crystal	symmetry	system	theory	calculated E_g [eV]
Cs2Pb2Br5I	No. 65	+0.8% isotropic strain within the (010) plane	LDA	1.34